Relaxed structures from a DFT study of cyclo[C(CH3)CH2CH2CH2CH] adsorbed on Hf/N-terminated HfN(100)

They can include metastable forms and reference structures, such as a clean host or a free molecule. Learned potentials proposed many of the starting structures, and made any amorphous part.

A slab (C6H10Hf40N40), relaxed in rev-vdW-DF2 with the first 40 atoms held:
96
Lattice="10.1277 0 0 0 10.1277 0 0 0 25" pbc="T T F"
N 0.01 0 6
Hf 5.074 0 6
N 3.048 1.013 6
Hf 8.112 1.013 6
Hf 1.023 2.026 6
N 6.087 2.026 6
Hf 4.061 3.038 6
N 9.125 3.038 6
N 2.035 4.051 6
Hf 7.099 4.051 6
Hf 0.01 5.064 6
N 5.074 5.064 6
Hf 3.048 6.077 6
N 8.112 6.077 6
N 1.023 7.089 6
Hf 6.087 7.089 6
N 4.061 8.102 6
Hf 9.125 8.102 6
Hf 2.035 9.115 6
N 7.099 9.115 6
Hf 0.01 0 8.265
N 5.074 0 8.265
Hf 3.048 1.013 8.265
N 8.112 1.013 8.265
N 1.023 2.026 8.265
Hf 6.087 2.026 8.265
N 4.061 3.038 8.265
Hf 9.125 3.038 8.265
Hf 2.035 4.051 8.265
N 7.099 4.051 8.265
N 0.01 5.064 8.265
Hf 5.074 5.064 8.265
N 3.048 6.077 8.265
Hf 8.112 6.077 8.265
Hf 1.023 7.089 8.265
N 6.087 7.089 8.265
Hf 4.061 8.102 8.265
N 9.125 8.102 8.265
N 2.035 9.115 8.265
Hf 7.099 9.115 8.265
Hf 8.097 1.012 10.534
Hf 1.018 2.023 10.523
Hf 4.064 3.035 10.519
N 9.135 3.042 10.547
Hf 7.11 4.05 10.525
Hf 0.02 5.077 10.533
Hf 3.049 6.107 10.511
Hf 6.057 7.103 10.535
Hf 9.133 8.092 10.535
Hf 2.048 9.091 10.51
Hf 5.051 10.095 10.533
N 3.044 1.007 10.56
N 6.074 2.014 10.556
N 2.038 4.055 10.558
N 5.074 5.062 10.56
N 8.102 6.077 10.575
N 1.026 7.09 10.61
N 4.06 8.103 10.576
N 7.096 9.113 10.572
N 0.008 10.124 10.558
Hf 10.114 0.018 12.7
Hf 3.049 1.016 12.71
Hf 6.098 2.033 12.706
Hf 9.116 3.031 12.706
Hf 2.034 4.035 12.703
Hf 5.084 5.046 12.708
N 3.085 5.983 12.706
Hf 8.126 6.068 12.723
Hf 7.071 9.112 12.723
N 2.009 9.191 12.725
N 4.06 3.029 12.844
N 6.064 7.087 12.832
N 5.062 10.12 12.802
N 8.096 1.003 12.864
N 1.014 2.022 12.85
N 7.104 4.055 12.861
N 0.018 5.073 12.852
Hf 1.061 7.112 12.863
N 9.12 8.1 12.855
Hf 3.929 8.054 13.026
C 2.312 7.487 14.948
H 2.678 0.15 15.112
H 2.083 5.256 15.095
H 4.487 5.579 15.163
H 1.402 8.061 15.251
C 3.594 8.284 15.263
C 2.44 6.139 15.679
C 3.392 9.71 15.749
H 4.34 0.147 15.783
C 3.928 6.001 16.031
H 5.476 7.561 16.194
C 4.381 7.44 16.271
H 1.834 6.135 16.603
H 2.95 9.742 16.77
H 4.117 5.323 16.876
H 4.099 7.731 17.307

A slab (C6H10Hf40N40), relaxed in rev-vdW-DF2 with the first 40 atoms held:
96
Lattice="10.1277 0 0 0 10.1277 0 0 0 25" pbc="T T F"
N 0.01 0 6
Hf 5.074 0 6
N 3.048 1.013 6
Hf 8.112 1.013 6
Hf 1.023 2.026 6
N 6.087 2.026 6
Hf 4.061 3.038 6
N 9.125 3.038 6
N 2.035 4.051 6
Hf 7.099 4.051 6
Hf 0.01 5.064 6
N 5.074 5.064 6
Hf 3.048 6.077 6
N 8.112 6.077 6
N 1.023 7.089 6
Hf 6.087 7.089 6
N 4.061 8.102 6
Hf 9.125 8.102 6
Hf 2.035 9.115 6
N 7.099 9.115 6
Hf 0.01 0 8.265
N 5.074 0 8.265
Hf 3.048 1.013 8.265
N 8.112 1.013 8.265
N 1.023 2.026 8.265
Hf 6.087 2.026 8.265
N 4.061 3.038 8.265
Hf 9.125 3.038 8.265
Hf 2.035 4.051 8.265
N 7.099 4.051 8.265
N 0.01 5.064 8.265
Hf 5.074 5.064 8.265
N 3.048 6.077 8.265
Hf 8.112 6.077 8.265
Hf 1.023 7.089 8.265
N 6.087 7.089 8.265
Hf 4.061 8.102 8.265
N 9.125 8.102 8.265
N 2.035 9.115 8.265
Hf 7.099 9.115 8.265
Hf 8.11 1.008 10.53
Hf 1.026 2.025 10.526
Hf 4.067 3.039 10.531
Hf 7.112 4.071 10.532
Hf 0.001 5.093 10.52
Hf 3.029 6.087 10.531
Hf 6.11 7.077 10.53
Hf 9.135 8.07 10.512
Hf 2.023 9.094 10.531
Hf 5.071 10.126 10.529
N 3.045 1.006 10.555
N 6.091 2.03 10.555
N 9.13 3.044 10.563
N 2.031 4.055 10.562
N 5.071 5.067 10.569
N 8.12 6.08 10.576
N 1.015 7.087 10.576
N 4.067 8.1 10.57
N 7.105 9.109 10.562
N 0.007 10.12 10.56
Hf 0.011 0.005 12.718
Hf 3.052 1.015 12.709
Hf 6.085 2.021 12.711
Hf 9.129 3.022 12.707
Hf 2.042 4.038 12.709
Hf 5.074 5.056 12.719
Hf 4.064 8.107 12.717
N 9.117 8.139 12.7
Hf 7.101 9.124 12.722
N 0.019 5.03 12.767
N 6.091 7.086 12.833
N 2.037 9.108 12.838
N 8.114 1.008 12.853
N 1.027 2.026 12.852
N 4.067 3.039 12.861
N 7.108 4.054 12.857
N 3.044 6.075 12.852
Hf 8.123 6.072 12.948
Hf 1.017 7.088 12.933
N 5.071 10.122 12.858
H 7.629 8.503 15.022
H 0.094 9.251 15.035
C 8.773 6.586 15.096
C 0.177 7.018 15.102
H 0.93 5.006 15.524
H 8.662 5.698 15.756
C 8.009 7.74 15.768
C 0.172 8.408 15.782
C 0.998 6.03 15.945
H 2.07 6.295 15.99
H 7.108 7.409 16.31
H 1.103 8.615 16.337
C 9.034 8.466 16.646
H 8.739 9.489 16.936
H 0.629 5.95 16.991
H 9.192 7.886 17.571

A slab (C6H10Hf40N40), relaxed in rev-vdW-DF2 with the first 40 atoms held:
96
Lattice="10.1277 0 0 0 10.1277 0 0 0 25" pbc="T T F"
N 0.01 0 6
Hf 5.074 0 6
N 3.048 1.013 6
Hf 8.112 1.013 6
Hf 1.023 2.026 6
N 6.087 2.026 6
Hf 4.061 3.038 6
N 9.125 3.038 6
N 2.035 4.051 6
Hf 7.099 4.051 6
Hf 0.01 5.064 6
N 5.074 5.064 6
Hf 3.048 6.077 6
N 8.112 6.077 6
N 1.023 7.089 6
Hf 6.087 7.089 6
N 4.061 8.102 6
Hf 9.125 8.102 6
Hf 2.035 9.115 6
N 7.099 9.115 6
Hf 0.01 0 8.265
N 5.074 0 8.265
Hf 3.048 1.013 8.265
N 8.112 1.013 8.265
N 1.023 2.026 8.265
Hf 6.087 2.026 8.265
N 4.061 3.038 8.265
Hf 9.125 3.038 8.265
Hf 2.035 4.051 8.265
N 7.099 4.051 8.265
N 0.01 5.064 8.265
Hf 5.074 5.064 8.265
N 3.048 6.077 8.265
Hf 8.112 6.077 8.265
Hf 1.023 7.089 8.265
N 6.087 7.089 8.265
Hf 4.061 8.102 8.265
N 9.125 8.102 8.265
N 2.035 9.115 8.265
Hf 7.099 9.115 8.265
Hf 5.08 0.011 10.532
Hf 8.099 1.025 10.544
Hf 1.02 2.027 10.534
Hf 4.076 3.03 10.541
N 9.126 3.039 10.543
Hf 7.098 4.038 10.535
Hf 0.007 5.062 10.53
Hf 3.044 6.076 10.526
Hf 6.086 7.088 10.527
Hf 9.13 8.103 10.526
Hf 2.04 9.114 10.527
N 0.007 0.003 10.556
N 3.05 1.014 10.557
N 6.082 2.026 10.552
N 2.04 4.049 10.56
N 5.075 5.061 10.559
N 8.11 6.074 10.555
N 1.022 7.089 10.556
N 4.064 8.105 10.554
N 7.102 9.116 10.552
Hf 3.05 1.013 12.713
Hf 9.126 3.038 12.712
Hf 2.034 4.053 12.716
Hf 5.07 5.074 12.712
Hf 8.115 6.083 12.71
Hf 1.024 7.09 12.718
Hf 4.059 8.098 12.708
Hf 7.103 9.105 12.704
Hf 0.013 10.124 12.713
N 8.125 1 12.834
Hf 6.108 2.02 12.787
N 4.051 3.044 12.835
N 7.098 4.057 12.835
N 3.049 6.077 12.846
N 9.127 8.101 12.848
N 2.038 9.113 12.848
N 5.076 10.125 12.831
N 1.029 2.024 12.853
N 0.009 5.066 12.854
N 6.087 7.091 12.851
H 9.075 2.259 15.141
H 8.034 3.757 15.239
H 5.514 9.432 15.279
H 3.893 1.022 15.368
H 5.388 3.301 15.362
C 5.712 2.27 15.524
H 7.827 9.998 15.606
C 7.015 1.896 15.679
C 8.23 2.762 15.666
C 4.769 1.202 16.024
C 7.112 0.482 16.194
C 5.662 10.076 16.162
H 8.604 2.908 16.696
H 4.346 1.514 16.998
H 5.415 9.475 17.047
H 7.522 0.506 17.222

A slab (C6H10Hf40N40), relaxed in rev-vdW-DF2 with the first 40 atoms held:
96
Lattice="10.1277 0 0 0 10.1277 0 0 0 25" pbc="T T F"
N 0.01 0 6
Hf 5.074 0 6
N 3.048 1.013 6
Hf 8.112 1.013 6
Hf 1.023 2.026 6
N 6.087 2.026 6
Hf 4.061 3.038 6
N 9.125 3.038 6
N 2.035 4.051 6
Hf 7.099 4.051 6
Hf 0.01 5.064 6
N 5.074 5.064 6
Hf 3.048 6.077 6
N 8.112 6.077 6
N 1.023 7.089 6
Hf 6.087 7.089 6
N 4.061 8.102 6
Hf 9.125 8.102 6
Hf 2.035 9.115 6
N 7.099 9.115 6
Hf 0.01 0 8.265
N 5.074 0 8.265
Hf 3.048 1.013 8.265
N 8.112 1.013 8.265
N 1.023 2.026 8.265
Hf 6.087 2.026 8.265
N 4.061 3.038 8.265
Hf 9.125 3.038 8.265
Hf 2.035 4.051 8.265
N 7.099 4.051 8.265
N 0.01 5.064 8.265
Hf 5.074 5.064 8.265
N 3.048 6.077 8.265
Hf 8.112 6.077 8.265
Hf 1.023 7.089 8.265
N 6.087 7.089 8.265
Hf 4.061 8.102 8.265
N 9.125 8.102 8.265
N 2.035 9.115 8.265
Hf 7.099 9.115 8.265
Hf 8.098 0.993 10.533
Hf 1.018 2.023 10.529
Hf 4.061 3.037 10.531
Hf 7.099 4.05 10.53
Hf 0.017 5.065 10.528
Hf 3.062 6.099 10.531
Hf 6.078 7.122 10.514
Hf 9.106 8.117 10.532
Hf 2.055 9.104 10.532
Hf 5.083 10.098 10.514
N 0.013 -0.001 10.57
N 3.054 1.01 10.56
N 6.083 2.017 10.559
N 9.12 3.033 10.556
N 2.042 4.056 10.556
N 5.077 5.073 10.564
N 8.107 6.081 10.56
N 1.02 7.091 10.567
N 4.068 8.103 10.572
N 7.092 9.116 10.586
Hf 0.011 0.005 12.72
N 5.058 0.029 12.712
Hf 3.045 1.025 12.716
Hf 6.084 2.036 12.717
Hf 9.127 3.042 12.709
Hf 2.034 4.048 12.71
Hf 5.079 5.062 12.717
Hf 8.123 6.061 12.703
Hf 1.021 7.085 12.718
N 6.103 7.066 12.726
N 8.108 1.003 12.843
N 3.055 6.085 12.841
N 1.017 2.024 12.857
N 4.061 3.039 12.852
N 7.104 4.055 12.855
N 0.016 5.065 12.858
Hf 4.062 8.111 12.946
N 9.117 8.1 12.858
N 2.041 9.118 12.854
Hf 7.085 9.098 12.954
H 6.088 1.151 14.967
H 3.755 0.733 15.07
H 5.732 6.189 15.064
C 4.818 8.197 15.15
C 6.171 9.014 15.109
C 5.823 0.297 15.655
C 5.029 6.782 15.69
H 4.082 6.219 15.771
H 6.886 8.542 15.822
C 4.309 0.321 15.948
H 2.859 8.796 16.052
C 3.944 8.982 16.151
H 6.395 0.531 16.569
H 5.488 6.794 16.705
H 4.038 0.97 16.795
H 4.223 8.701 17.192

A slab (C6H10Hf40N40), relaxed in rev-vdW-DF2 with the first 40 atoms held:
96
Lattice="10.1277 0 0 0 10.1277 0 0 0 25" pbc="T T F"
N 0.01 0 6
Hf 5.074 0 6
N 3.048 1.013 6
Hf 8.112 1.013 6
Hf 1.023 2.026 6
N 6.087 2.026 6
Hf 4.061 3.038 6
N 9.125 3.038 6
N 2.035 4.051 6
Hf 7.099 4.051 6
Hf 0.01 5.064 6
N 5.074 5.064 6
Hf 3.048 6.077 6
N 8.112 6.077 6
N 1.023 7.089 6
Hf 6.087 7.089 6
N 4.061 8.102 6
Hf 9.125 8.102 6
Hf 2.035 9.115 6
N 7.099 9.115 6
Hf 0.01 0 8.265
N 5.074 0 8.265
Hf 3.048 1.013 8.265
N 8.112 1.013 8.265
N 1.023 2.026 8.265
Hf 6.087 2.026 8.265
N 4.061 3.038 8.265
Hf 9.125 3.038 8.265
Hf 2.035 4.051 8.265
N 7.099 4.051 8.265
N 0.01 5.064 8.265
Hf 5.074 5.064 8.265
N 3.048 6.077 8.265
Hf 8.112 6.077 8.265
Hf 1.023 7.089 8.265
N 6.087 7.089 8.265
Hf 4.061 8.102 8.265
N 9.125 8.102 8.265
N 2.035 9.115 8.265
Hf 7.099 9.115 8.265
Hf 8.114 1.014 10.535
Hf 1.022 2.029 10.532
Hf 4.064 3.035 10.524
N 9.126 3.037 10.543
Hf 7.109 4.059 10.536
Hf 10.119 5.069 10.543
Hf 3.049 6.078 10.524
Hf 6.102 7.08 10.54
Hf 9.118 8.091 10.533
Hf 2.036 9.119 10.525
Hf 5.073 10.125 10.528
N 3.048 1.014 10.556
N 6.089 2.028 10.557
N 2.032 4.055 10.555
N 5.076 5.062 10.559
N 8.109 6.079 10.551
N 1.021 7.089 10.554
N 4.065 8.099 10.56
N 7.101 9.114 10.556
N 0.008 10.125 10.553
Hf 0.013 0.005 12.708
Hf 3.049 1.013 12.717
Hf 6.084 2.021 12.712
Hf 9.126 3.038 12.712
Hf 2.04 4.049 12.712
Hf 5.065 5.062 12.711
Hf 1.034 7.09 12.706
Hf 4.06 8.103 12.716
Hf 7.097 9.116 12.712
N 4.062 3.036 12.844
N 7.094 4.047 12.837
N 0.028 5.063 12.83
N 3.052 6.076 12.845
Hf 8.127 6.065 12.791
N 6.075 7.096 12.83
N 9.129 8.103 12.834
N 5.074 10.126 12.848
N 8.113 1.011 12.86
N 1.026 2.025 12.853
N 2.034 9.115 12.85
H 9.808 3.666 15.136
H 7.992 3.496 15.248
H 6.627 5.787 15.343
H 9.74 8.34 15.31
H 7.373 8.414 15.334
C 7.618 6.223 15.495
H 0.685 6.214 15.561
C 8.883 3.995 15.663
C 8.755 5.482 15.652
C 7.803 7.634 15.997
C 9.888 6.337 16.165
C 9.333 7.78 16.166
H 9.013 3.632 16.699
H 7.27 7.753 16.959
H 9.603 8.331 17.077
H 0.033 5.995 17.182
